{"compound": "Na2HgSe2", "space_group": "I4/mmm", "system": "-1.6% biaxial strain in the (001) plane", "method": "r2SCAN", "remark": "without LO-TO splitting", "highest zone-center phonon frequency [cm-1]": 257}
{"compound": "HfAg5", "space_group": "P4/mmm", "system": "+2% biaxial strain in the (001) plane", "method": "optB88-vdW", "density of states within about 0.2 eV of the Fermi level [states/eV per atom]": 0.598, "mean in-plane stress, positive in tension [GPa]": 1.255}